- Li4CeSm3S8 (R-3m): r2SCAN Ce site magnetic moment without the 4f moments on Sm 0.98 μ_B
- Cs4CeSm3S8 (R-3m): r2SCAN+rVV10 Ce site magnetic moment without the 4f moments on Sm 0.99 μ_B